{"compound": "Al₃As₂Sb", "space_group": "Pm, #6", "system": "neutral missing As atom (site 1 of 4), vs. pure elements, 48 atoms/cell", "method": "HSE06", "remark": "doubtful: it includes the strain energy of another functional's geometry", "energy of formation [eV]": 4.19}
{"compound": "K₃O₉PbTa₂", "space_group": "P3̄m1, #164", "system": "neutral Ta self-interstitial, vs. pure elements, 30 atoms/cell", "method": "PBEsol", "energy of formation [eV]": -4.76}
{"compound": "MoS₆Te₂W₃", "space_group": "P6̄m2, #187", "system": "neutral antisite Te on the W sublattice (next to 6 S), vs. pure elements, 36 atoms/cell", "method": "optB88-vdW", "remark": "doubtful: it includes the strain energy of another functional's geometry", "energy of formation [eV]": 5.91}
{"compound": "Co₄Ir₂NiRh", "space_group": "P4/mmm, #123", "system": "neutral antisite Co on the Ni sublattice, vs. pure elements, 32 atoms/cell", "method": "r2SCAN", "energy of formation [eV]": 0.08}
{"compound": "Br₆Hg₂KNa", "space_group": "R3̄, #148", "system": "neutral missing Hg atom, vs. pure elements, 40 atoms/cell", "method": "HSE06", "remark": "doubtful: it includes the strain energy of another functional's geometry", "energy of formation [eV]": 3.72}
{"compound": "Pb₃SSe₂", "space_group": "P2₁/m, #11", "system": "neutral missing Se atom (site 1 of 2), vs. pure elements, 24 atoms/cell", "method": "LDA", "energy of formation [eV]": 2.40}
{"compound": "Mo₆Nb₅Ti", "space_group": "Immm, #71", "system": "neutral missing Nb atom (site 2 of 3), vs. pure elements, 24 atoms/cell", "method": "r2SCAN+SOC", "remark": "doubtful: it includes the strain energy of another functional's geometry", "energy of formation [eV]": 4.48}
{"compound": "NbPt₆Sn", "space_group": "P4/mmm, #123", "system": "neutral missing Sn atom, vs. pure elements, 32 atoms/cell", "method": "rev-vdW-DF2", "remark": "doubtful: it includes the strain energy of another functional's geometry", "energy of formation [eV]": 0.33}
{"compound": "aluminium thiophosphate (AlPS₄)", "space_group": "C2/m, #12", "system": "neutral missing S atom (3-fold site), vs. pure elements, 48 atoms/cell", "method": "rVV10", "energy of formation [eV]": 1.18}
{"compound": "Ga₄In₄Se₅Te₃", "space_group": "Pm, #6", "system": "neutral antisite Ga on the In sublattice (site 1 of 4), vs. pure elements, 32 atoms/cell", "method": "LDA", "remark": "doubtful: it includes the strain energy of another functional's geometry", "energy of formation [eV]": -0.03}
{"compound": "Ge₁₃Sn", "space_group": "Imm2, #44", "system": "neutral missing Ge atom (site 3 of 7), 28-site supercell, μ_Sn at the Sn-rich limit", "method": "optB88-vdW", "remark": "doubtful: it includes the strain energy of another functional's geometry", "energy of formation [eV]": 0.87}
{"compound": "AlGa₃P₂Sb₂", "space_group": "P3m1, #156", "system": "neutral missing Sb atom (next to 3 Al and 1 Ga), vs. pure elements, 32 atoms/cell", "method": "PBEsol", "energy of formation [eV]": 2.35}
{"compound": "BiIn₃Sb₂Te₉", "space_group": "P1, #1", "system": "neutral missing Te atom (site 3 of 9), vs. pure elements, 30 atoms/cell", "method": "r2SCAN+rVV10", "remark": "doubtful: it includes the strain energy of another functional's geometry", "energy of formation [eV]": 1.71}
{"compound": "Te₅Ti₃", "space_group": "P1̄, #2", "system": "neutral missing Ti atom (site 3 of 4), 32-site supercell, μ_Te at the Te-rich limit", "method": "PBEsol", "energy of formation [eV]": 0.50}
{"compound": "Ga4AsBi3", "space_group": "P-43m", "system": "neutral Bi-on-As antisite, 32-atom cell, from the pure elements", "method": "PBEsol", "energy of formation [eV]": 0.40}
{"compound": "Nb4Pd5", "space_group": "I4/mmm", "system": "neutral Pd-on-Nb antisite, 27-atom cell, Pd-rich", "method": "r2SCAN", "energy of formation [eV]": -0.78}
{"compound": "As₂BaMg₂O₈", "space_group": "R3̄, #148", "system": "neutral missing Ba atom, vs. pure elements, 52 atoms/cell", "method": "r2SCAN+D3(BJ)-ATM", "energy of formation [eV]": 12.17}
{"compound": "Cu₈PdSc₃", "space_group": "P3m1, #156", "system": "neutral missing Sc atom (next to 12 Cu, 3 Pd and 1 Sc), vs. pure elements, 36 atoms/cell", "method": "HSE06", "remark": "doubtful: it includes the strain energy of another functional's geometry", "energy of formation [eV]": 3.15}
{"compound": "C₅Ta₂V₂W", "space_group": "R3m, #160", "system": "neutral missing vanadium atom (site 2 of 2), vs. pure elements, 40 atoms/cell", "method": "PBEsol", "remark": "doubtful: the cells may differ in a second way, such as a distortion that only some of them made, so their differences needn't come from the stated change", "energy of formation [eV]": 4.70}
{"compound": "BaI₆Pb₂", "space_group": "R3̄m, #166", "system": "neutral missing I atom (site 3 of 3), vs. pure elements, 36 atoms/cell", "method": "MACE-MPA-0+D3(BJ) (machine-learned potential)", "energy of formation [eV]": 2.65}
{"compound": "Ca₂Ga₃Ir₄Sn", "space_group": "P4̄m2, #115", "system": "neutral antisite Ca on the Ga sublattice (4-fold site), vs. pure elements, 30 atoms/cell", "method": "r2SCAN", "energy of formation [eV]": 0.56}
{"compound": "Au₁₄CuGe", "space_group": "Amm2, #38", "system": "neutral missing Au atom (site 1 of 7), vs. pure elements, 32 atoms/cell", "method": "PBEsol", "energy of formation [eV]": 0.62}
{"compound": "Mo₃Te₈Ti", "space_group": "Pmm2, #25", "system": "neutral antisite Mo on the Te sublattice (site 4 of 4), vs. pure elements, 24 atoms/cell", "method": "rVV10", "energy of formation [eV]": 3.76}
{"compound": "Hf₃ScTe₈", "space_group": "C2/m, #12", "system": "neutral interstitial N atom, vs. pure elements, 24 atoms/cell", "method": "r2SCAN+D3(BJ)", "remark": "doubtful", "energy of formation [eV]": 0.56}
{"compound": "AgCd₃PS₆", "space_group": "Cc, #9", "system": "neutral interstitial Li atom, vs. pure elements, 44 atoms/cell", "method": "r2SCAN+D4", "energy of formation [eV]": -0.53}
{"compound": "Bi₄Sc₅Te", "space_group": "I4/m, #87", "system": "neutral interstitial O atom, vs. pure elements, 30 atoms/cell", "method": "SevenNet-l3i5 (machine-learned potential)", "energy of formation [eV]": -3.38}
{"compound": "Re₃S₄SnTe₄", "space_group": "R3m, #160", "system": "neutral antisite Sn on the Te sublattice (next to 2 Re and 1 Sn), vs. pure elements, 24 atoms/cell", "method": "HSE06", "remark": "doubtful: it includes the strain energy of another functional's geometry", "energy of formation [eV]": 0.88}
{"compound": "AlIn₄N₅", "space_group": "Cm, #8", "system": "neutral missing N atom (site 1 of 5), vs. pure elements, 30 atoms/cell", "method": "MACE-MPA-0 (machine-learned potential)", "energy of formation [eV]": 1.81}
{"compound": "C₄MoNbTi₆", "space_group": "R3m, #160", "system": "neutral missing Ti atom (site 2 of 2), vs. pure elements, 24 atoms/cell", "method": "r2SCAN", "energy of formation [eV]": 4.17}
{"compound": "GaN₈Sc₆Y", "space_group": "Pmm2, #25", "system": "neutral missing Sc atom (site 3 of 6), vs. pure elements, 32 atoms/cell", "method": "HSE06", "remark": "doubtful: it includes the strain energy of another functional's geometry", "energy of formation [eV]": 10.47}
{"compound": "Ag₉AlZn₂", "space_group": "P4/mmm, #123", "system": "neutral missing Ag atom (site 3 of 4), vs. pure elements, 24 atoms/cell", "method": "HSE06", "remark": "doubtful: it includes the strain energy of another functional's geometry", "energy of formation [eV]": 0.63}
{"compound": "LaNO₂Sc₂", "space_group": "P3̄m1, #164", "system": "neutral missing La atom, vs. pure elements, 54 atoms/cell", "method": "PBEsol", "energy of formation [eV]": 1.23}